1. initially clean (10-10) facet of wurtzite-phase ZnO with HCl adsorbed to an areal density of 1.5 × 10¹⁴ cm⁻², reaction HCl(g) → HCl(surface, split or whole), 1.34 nm² supercell: r2SCAN+rVV10 (remark: not checked against measurements) ΔEr averaged over coverage from 0 to this value -2.34 eV, mean energy change of the reaction on going from 0.7 nm⁻² to this coverage -2.47 eV
2. clean surface of amorphous InGaZnO4, etch step *In + *OH + HCl(g) → *In-Cl + H2O(g) (HCl turning OH into H2O, with its Cl going to In; once the site has reacted with 1 HCl), 1.16 nm² supercell: r2SCAN+rVV10 (remark: one patch of a glass that a learned potential made; the reference surface relaxed to a lower form) TS Bader partial charge on the reacting In atom 1.86 e, TS Bader partial charge on the reacting O atom -1.27 e, TS Bader partial charge on the reacting Ga atom 1.93 e, TS Bader partial charge on the reacting Cl atom -0.50 e, TS Bader partial charge on the reacting H atom 0.49 e
3. dissociation of adsorbed WBr into adsorbed W and Br on Si-terminated tetragonal WSi2(112): harmonic transition-state theory on RPBE//rev-vdW-DF2 log10 of the forward rate constant in s⁻¹ at 200 °C -1.3, log10 of the forward rate constant in s⁻¹ at 300 °C 1.1, log10 of the forward rate constant in s⁻¹ at 400 °C 2.8, lg(k_rev/s⁻¹) at 300 °C, site-normalised, unit coverages 10.0
4. clean m-HfO2(-111), F atom (bonded to Mo; F-Mo 1.82 Å; one of 2 alike) of intact adsorbed MoF6, surface coverage 0.76 nm⁻²: r2SCAN ΔSCF on r2SCAN+rVV10 geometries (remark: not checked against measurements; at best metastable, as a reacted form is lower; less sure, as electrons probably drifted into a level that the hole pulls down) ΔEB(F 1s) relative to Mo-bonded F in MoF6 gas -2.25 eV, F 1s core-level shift minus its initial-state part, relative to F bonded to Mo in gas-phase MoF6 -1.81 eV
5. free-standing 2H-WS2 ML with Fe at one W site and an H atom adsorbed beside it: HSE06 hybrid DFT (remark: such sites, shapes and spins missed their lab check) separation between the Fe atom and its closest neighbour, S, for q = +1 2.32 Å, atomic charge of Fe by Bader partitioning, total charge +1 1.06 e, separation between the H atom and its closest neighbour, S, for q = +1 1.35 Å, H height above the top atomic layer in charge state +1 1.15 Å, atomic charge of H by Bader partitioning, total charge +1 0.06 e, M_tot (spin only, q = 0) 3 Bohr magnetons
6. wurtzite-type GaN with calcium substituted on 8.33% and hafnium on 8.33% of the cation sites, (0001) film, +2% biaxial strain, one Ga40Ca4Hf4N48 SQS, single-domain: DFT (PBEsol) (remark: the same calculation in r2SCAN+rVV10 missed its lab check) out-of-plane d33,f of a substrate-clamped film 6.00 pm/V
7. amorphous Ga2O3 (a-Ga2O3), Ga atom (bonded to 5 O; 3.34 Å from the defect) at an O vacancy (charge 0; the missing O was bonded to 3 Ga; nearest metals Ga at 1.3 Å, Ga at 1.7 Å, Ga at 2.4 Å, Ga at 3.3 Å and Ga at 3.7 Å): HSE06 on r2SCAN geometries (remark: such values missed their lab check; a learned potential made the glass) nuclear quadrupole coupling constant C_Q of ⁷¹Ga 12.6 MHz
8. bare W(110), bis(tert-butylimido)bis(dimethylamido)molybdenum adsorbed on a full inhibitor layer of ethanol (bound by EtOH → C2H5O* + ½ H2; 6.7 per nm²), 1.48 nm² cell: optB88-vdW//r2SCAN+rVV10 (remark: not checked against measurements) molecular ΔE_ads (negative for binding) -1.07 eV
9. gas-phase reaction GeH3(tBu) → GeH3 + tBu: ωB97M(2)//PBE0-D3(BJ) ΔH_diss(298 K) of the bond 299.5 kJ mol⁻¹
10. copper in place of an tantalum atom in amorphous Cu50Ta50, averaged over sites: PBEsol on r2SCAN geometries (remark: not checked against measurements; a learned potential made the glass; only 2 sites gave a value) ΔE_sub, reference: bulk Cu, bulk Ta 0.47 eV
11. N on O's site in amorphous Ga-Zn oxide (Ga:Zn = 5:1), at an O site originally bonded to Ga at 1.90 Å, Ga at 1.92 Å, Zn at 2.01 Å, Zn at 2.12 Å: DD-PBE0 (remark: a learned potential made the glass; not checked against measurements, and a related check on crystals missed; a single hole may be bound too weakly; one site in one model) (0/+) CTL below the CBM 1.90 eV, (-/0) CTL below the CBM 2.31 eV, (0/+) CTL above the VBM 2.79 eV, (-/0) CTL above the VBM 2.38 eV
12. c-[CH(SiH3)CHCHCHCH] adsorbed on NiSi2(111) with Si termination: rev-vdW-DF2 minimum adsorbate–surface C–Si distance 2.02 Å, Si–H bond length in the adsorbate 1.49 Å, Si–C bond length in the adsorbate 1.90 Å, d_max(C-C) within the adsorbate 1.55 Å
13. one Cl atom on free-standing pristine monolayer h-BN: HSE06-D3(BJ) on r2SCAN+rVV10 geometries (remark: barely checked against measurements) adsorption energy at the most favorable site (isolated-atom reference, positive if exothermic) 0.50 eV, energy relative to ½ Cl2 (at its deepest site) 0.82 eV
14. a-In–Ga–Zn–O with cation ratio In:Ga:Zn = 2:1:3, In atom (neighbours O at 2.06, 2.07, 2.08, 2.18 and 2.28 Å; nearest metal Ga at 3.27 Å; 4.31 Å from the defect) at an O vacancy (charge +1; the missing O was bonded to 2 In and 2 Zn; nearest metals Zn at 2.0 Å, In at 2.1 Å, In at 2.4 Å, Zn at 2.8 Å and In at 3.4 Å): r2SCAN meta-GGA (remark: not checked against measurements; a learned potential made the glass; it may ionize in a larger cell; this method's Ga and In couplings were 30 to 70% too small in two measured radicals; the isotropic part lacks core polarization; this form is never the stable one in HSE06) Fermi contact term for ¹¹⁵In 113 MHz, smallest-magnitude eigenvalue of the In-115 hyperfine matrix 112 MHz, principal ¹¹⁵In hyperfine coupling constant of intermediate magnitude 113 MHz, largest-magnitude principal value of the ¹¹⁵In hyperfine tensor 115 MHz
15. surface reaction SiH2F2_ads → SiHF2_ads + H_ads on single-crystal Mo(111): optB88-vdW//rev-vdW-DF2 (remark: not checked against measurements) surface reaction energy ΔE, each adsorbate in its own cell -1.07 eV
16. SiF3-NHSiH3 + H2O reaction in aqueous solution (Si–N cleavage, silicon nitride cluster model), associative mechanism, in pure water, 3 extra water molecules treated explicitly: DLPNO-CCSD(T)/CBS//B3LYP-D4 plus ωB97M-V/SMD solvation (remark: this method missed its lab check) Gibbs free energy change from the separated reactants to the product complex at 25 °C -40.5 kJ mol⁻¹